Calculated properties

RPBE//rev-vdW-DF2 run on elementary step MoO2Br2* → MoO2Br* + Br* on O-covered Mo(110) with 10.7 preadsorbed O atoms per nm², slab area 1.12 × 10⁻¹⁴ cm² per cell (remark: the layer rearranges into a higher form than its reference, and a lower one may exist; the layer has a lower arrangement that the search missed; the barrier may be too high, as the path starts above the reactants' lowest state) finished: transition-state energy relative to the separately adsorbed products = 1.27 eV